Computed values

Q: What does PET-OMat-S (machine-learned potential) give for CuAgNa₂Se₂ (P6̄m2)?
A: The E_f is -0.56 eV per atom.

Q: What does PET-MAD-S 1.6 (machine-learned potential) give for HfGe2 (Cmcm) (+1.5% biaxial strain in the (001) plane)?
A: The total energy per atom referenced to zero strain is 4.344 meV/atom and the mean in-plane normal stress in the tension-positive convention is 2.598 GPa.

Task: estimate the rMS-RPBEl result for Sc₂CH₂ (P3̄m1) (-0.5% biaxial strain in the (0001) plane).
Answer: average volume per atom 11.0 Å³ per atom

Q: What does r2SCAN give for Al₃PAs₂ (P3m1) (+1.6% biaxial strain in the (0001) plane)?
A: The relative change in the (0001) interplanar spacing is -0.759 %.

Task: estimate the r2SCAN+D3(BJ) result for BiAgLi₂Br₆ (R3) (+3% biaxial strain in the (0001) plane).
Answer: total energy per atom referenced to zero strain 6.298 meV/atom and mean in-plane normal stress in the tension-positive convention 1.208 GPa

Q: What does r2SCAN give for Al₂RuTi (P6̄m2)?
A: The crystal density is 5.554 g/cm^3, the average distance from each atom to its closest neighbor is 2.620 angstrom, the cell parameter a is 2.880 angstrom, the c lattice constant is 8.446 angstrom and the mean Ru-site bond distance (CN = 12) is 2.715 angstrom.

Q: What does r2SCAN+D3(BJ) give for Hg₃GeO₄ (P1)?
A: The compression modulus is 42 GPa.

Task: estimate the PBEsol result for AlTi₂N (R3m).
Answer: DOS within ~0.2 eV of EF 0.466 states/eV per atom, mean carrier speed at the Fermi energy 3.480 10⁵ m/s, orientationally averaged unscreened plasma frequency 3.715 eV, intraband plasma frequency ωp (E ∥ ab) 4.089 eV, Drude plasma energy ħω_p along the c axis 2.823 eV and bulk resistivity × MFP, directional mean 14.33 10⁻¹⁶ Ω m²

Q: What does PBEsol give for FeTiF6 (P-1) (remark: not the ground state)?
A: The average volume per atom is 14.6 Å³ per atom.

Q: What does HSE06 give for SiB (R3m) (on the lattice of AlB)?
A: The calculated Eg is 0.00 eV.

Q: What does r2SCAN give for GaIn₃N₂As₂ (Amm2)?
A: The average volume per atom is 20.1 Å³ per atom.

Task: estimate the r2SCAN+D3(BJ) result for LuPO₄ (lutetium phosphate) (P4/nbm).
Answer: static relative permittivity 10.9

Q: What does r2SCAN+rVV10 give for RuLaBa₂O₆ (P1̄) (+1% biaxial strain in the (100) plane) (remark: not the ground state)?
A: The net magnetic moment μ is 0.30 Bohr magnetons per atom.

Q: What does sX-LDA give for MgCaSrPSb (Cmc2₁) (on the lattice of SrCaMgAsSb)?
A: The calculated Eg is 1.21 eV.

Q: What does PET-OMAD-S (machine-learned potential) give for MgBaSbF (P4/nmm) (remark: without LO-TO splitting)?
A: The maximum zone-center phonon frequency (no LO-TO splitting) is 272 cm^-1.

Task: estimate the MACE-MPA-0 (machine-learned potential) result for In2AlGa3Sb6 (P1).
Answer: min. optical phonon freq. at Γ (imag. as negative) 42.11 cm^-1

Q: What does WC give for ZnNb₂C (P6₃/mmc) (+1% biaxial strain in the (10-10) plane)?
A: The DOS within ~0.2 eV of EF is 0.383 states/eV per atom, the total energy per atom referenced to zero strain is 2.760 meV/atom and the mean in-plane normal stress in the tension-positive convention is 3.083 GPa.

Q: What does HSE06 give for Zn₂Ge₂P₂SbAs (P1) (+1.6% biaxial strain in the (001) plane) (remark: without LO-TO splitting)?
A: The maximum zone-center phonon frequency (no LO-TO splitting) is 370 cm^-1.

Q: What does PET-OMat-S (machine-learned potential) give for SnCdAsSb (R3m)?
A: The E_f is -0.06 eV per atom.

Task: estimate the MACE-MPA-0 (machine-learned potential) result for RbKNb2O6 (I4mm).
Answer: maximum phonon frequency at Γ (simulation cell) 842.7 cm^-1

Q: What does HSE06 give for AuKH₃ (I4/mmm)?
A: The E_f is -0.19 eV per atom.

Task: estimate the PBEsol result for YRhAl5 (P4/mmm).
Answer: E_f -0.63 eV per atom

Q: What does PBE0-1/3 give for CdMgSi₂As₄ (I4̄) (-1.2% uniaxial strain along [110])?
A: The calculated Eg is 3.01 eV.

Q: What does r2SCANh give for Ge2SSe3 (Cm) (-1.2% biaxial strain in the (001) plane)?
A: The calculated Eg is 1.98 eV.

Task: estimate the PBEsol result for GaPt₂Ti₃ (P4/mmm).
Answer: elastic stiffness c33 278.4 GPa, elastic stiffness c44 119.8 GPa, Hill-averaged Poisson ratio 0.287, longitudinal acoustic velocity (polycrystalline average) 5.181 km s⁻¹, speed of sound (shear waves, polycrystal) 2.830 km s⁻¹ and Debye temperature ΘD from the average sound velocity 380.8 K

Q: What does r2SCAN+rVV10 give for ordered Cd₀.₅Zn₀.₅Te (P3m1) (on the lattice of PbZnTe2)?
A: The average distance from each atom to its closest neighbor is 2.649 angstrom and the mean Cd-site bond distance (CN = 4) is 2.952 angstrom.

Experimentally, CrSi2 (P6222) has a formation enthalpy of -80 kJ/mol (298 K).
Task: estimate the PET-OMat-S (machine-learned potential) result for CrSi₂ (chromium disilicide) (P4/mmm) (remark: not the ground state).
Answer: E_f -0.14 eV per atom

Task: estimate the HSE06 result for ordered In₀.₄Sc₀.₆N (R3m) (on the lattice of Ga2Sc3N5).
Answer: calculated Eg 2.91 eV

Q: What does MACE-MPA-0+D3(BJ) (machine-learned potential) give for CuV2O6 (P-1) (+1% uniaxial strain along [001], other dimensions held) (remark: without LO-TO splitting)?
A: The maximum zone-center phonon frequency (no LO-TO splitting) is 846 cm^-1.

Q: What does r2SCAN give for PdHfSi (Pnma)?
A: The compression modulus is 183 GPa.

Q: What does TASK give for Fr₃At₂IBr₃Cl₃ (Cm) (remark: doubtful)?
A: The me* is 2.88 m_0.

Q: What does BEEF-vdW give for Hg2Zn2Se3Te (Cm)?
A: The min. optical phonon freq. at Γ (imag. as negative) is 18.44 cm^-1.